At the HSE12s level, Ru1 Ti3 [Cmcm] shows a computed E_gap of 0.00 eV.
At the r2SCAN meta-GGA level, Ag2 As2 Ca1 Sr1 [P-3m1] shows a formation energy per atom of -0.90 eV/atom.
According to r²SCAN+D3(BJ)-ATM, zinc-site indium in Mg2 O3 Zn1 [P4_2/mmc] (substitution level 1/4) (remark: doubtful) has a total magnetic moment per cell of 0.156 μB and a max. atomic spin moment ms of 0.011 μB.
According to AM05, a neutral barium vacancy (14-fold site) in Ba2 Bi1 Ca2 O1 P1 [I4mm] (35-atom supercell) (remark: doubtful: the moment doesn't fit the electron count, so bands are partly filled on this k-mesh) has a total magnetic moment per cell of 0.820 μB and a max. atomic spin moment ms of 0.241 μB.
At the DFT (PBEsol) level, Li2SrAg2P2 [R-3m] shows a C33 of 96.83 GPa, a C44 of 28.19 GPa, a ν_VRH of 0.252, an aggregate compressional wave velocity VP of 4.686 km s⁻¹, a transverse sound velocity vt of the polycrystalline aggregate of 2.697 km s⁻¹ and a Debye temperature ΘD from the average sound velocity of 341.4 K.
At the DFT (PBEsol) level, a neutral Cs vacancy (9-fold site) in Cs3IrF6 [C2/m] (30-atom cell) (remark: doubtful: differences from other cells or methods may come from unequal k-meshes, smearings or other settings) shows a max. atomic spin moment ms of 0.257 μB.
According to HSE06 hybrid DFT, a (11-20)-oriented surface of Cs3 K2 Rb1 Sb2 [P3m1] (film 12.3 angstroms in thickness) has a CBM depth below vacuum of 1.94 eV.
According to r2SCAN meta-GGA, scandium-site copper in ScTe (scandium monotelluride) [P6_3/mmc] (substitution level 1/16) has a density of electronic states g(E) within roughly 0.4 eV on either side of the Fermi level of 0.602 states/eV per atom.
At the r2SCAN meta-GGA level, a (0 0 1)-oriented surface of Sc1 Ti3 [Pmmn] (film 15.7 angstroms in thickness) shows a density of electronic states g(E) within roughly 0.2 eV on either side of the Fermi level of 1.225 states/eV per atom.
According to HSE06 hybrid DFT, a (1 0 0)-oriented surface of Br2 Cd1 Cl2 Rb2 [I4/mmm] (film 10.4 angstroms in thickness) has a CBM depth below vacuum of 2.74 eV.
According to r2SCAN meta-GGA, a (1 1 0)-oriented surface of In3 Pd1 Sc4 [P4/mmm] (film 4.6 angstroms in thickness) has an E_vac − EF of 3.60 eV.
At the rSCAN level, Ag1 Al2 Cu1 Te4 [I-42m] (remark: doubtful: it includes the strain energy of another functional's geometry) shows a formation energy per atom of -0.42 eV/atom.
At the DFT (PBEsol) level, a neutral Se vacancy (site 2 of 2) in PdNi3Se6 [R3] (30-atom cell, from the pure elements) shows an E_form of 1.36 eV.
According to SG4, a (0 1 0)-oriented surface of Al5 Sc6 Zn1 [Cmmm] (film 7.1 angstroms in thickness) (remark: doubtful: it includes the strain energy of another functional's geometry) has a specific surface energy of 1.57 J m-2.
At the HSE06+D3(BJ) level, tin-site antimony in S2 Se2 Sn1 Zr1 [C2/m] (substitution level 1/6) shows a substitution energy E_sub of 0.63 eV.
At the HSE06 hybrid DFT level, a (11-20)-oriented surface of Ge3 Se1 Te2 [P3m1] (film 10.2 angstroms in thickness) shows an ionization energy of 5.10 eV.
According to SevenNet-l3i5 (machine-learned potential), ruthenium-site germanium in RuB2 (ruthenium diboride) [Pmmn] (substitution level 1/8) has a substitution energy E_sub of 1.64 eV.
According to DFT-LDA, Fe substituting for Ru in 4H-BaRuO3 [P63/mmc] (1 in 8) has a density of electronic states g(E) within roughly 0.4 eV on either side of the Fermi level of 0.595 states/eV per atom, a near-EF spin polarization of 3.17 %, a total magnetic moment per cell of 3.474 μB and a max. atomic spin moment ms of 3.438 μB.
According to r2SCAN meta-GGA, Ag5 Pd4 [C2/m] has a unit cell dimension a of 8.913 Å, a b of 4.028 Å and a unit-cell parameter c of 8.487 Å.
According to DFT (PBEsol), a (1 0 0)-oriented surface of Ca2 Zn3 [Immm] (film 8.8 angstroms in thickness) has an E_vac − EF of 3.17 eV.
According to MACE-MPA-0 (machine-learned potential), germanium-site silicon (site 4 of 4) in Ga1 Ge5 Mn6 Zr1 [P-6m2] (substitution level 1/15) has a substitution energy E_sub of -0.14 eV.
According to HISS, a (1 1 0)-oriented surface of Au1 Ga1 Zn4 [P4/mmm] (film 9.7 angstroms in thickness) has an E_vac − EF of 4.39 eV.
According to HSE06 hybrid DFT, a (10-11)-oriented surface of Ce2 N2 Se1 [P-3m1] (film 15.1 angstroms in thickness) has a computed E_gap of 1.60 eV.
According to r2SCAN meta-GGA, a neutral Cu vacancy in LiLa2CuO2S2 [P-4m2] (32-atom cell) (remark: doubtful: the moment doesn't fit the electron count, so bands are partly filled on this k-mesh) has a total magnetic moment per cell of 0.674 μB and a max. atomic spin moment ms of 0.101 μB.
At the r2SCAN meta-GGA level, a neutral silver-on-titanium antisite (next to 8 Al, 2 Ni and 2 Ti) in Ag1 Al6 Ni1 Ti4 [Imm2] (24-atom supercell) shows an average outward displacement of the defect's nearest neighbors of -0.011 Å and a maximum change in position of a host atom of 0.109 Å.
According to HSE06 hybrid DFT, a (0001)-oriented surface of Co4 Fe1 [P-3m1] (film 20.2 angstroms in thickness) (remark: doubtful) has an E_vac − EF of 4.62 eV.
At the r2SCAN meta-GGA level, a (100) thin film of Al3 Ta2 (thickness ~9 Å, Cu replacing the outermost Al atoms) shows a density of electronic states g(E) within roughly 0.2 eV on either side of the Fermi level of 0.443 states/eV per atom.
According to r2SCAN meta-GGA, Co6 Sc4 Ta1 Zr1 [I4/mmm] has an atomic volume of 15.6 A^3/atom.
According to r²SCAN+rVV10, tellurium-site iodine (site 4 of 6) in Bi2 Ge3 Te6 [Cm] (substitution level 1/18) has a density of electronic states g(E) within roughly 0.4 eV on either side of the Fermi level of 0.317 states/eV per atom.
According to DFT (PBEsol), a (1 1 0)-oriented surface of Co1 Nb4 Ru5 [C2/m] (film 11.9 angstroms in thickness) has a density of electronic states g(E) within roughly 0.2 eV on either side of the Fermi level of 0.810 states/eV per atom.
According to SOGGA, a neutral magnesium vacancy (site 1 of 2) in Hf2 Mg3 N6 Ta1 [C2/m] (supercell size: 36 atoms, reference: pure elements) (remark: doubtful: it includes the strain energy of another functional's geometry) has an E_form of 2.11 eV.
According to r2SCAN meta-GGA, a (1 0 0)-oriented surface of Cu1 Ir2 Ta1 [I4/mmm] (film 4.0 angstroms in thickness) has an E_vac − EF of 5.06 eV.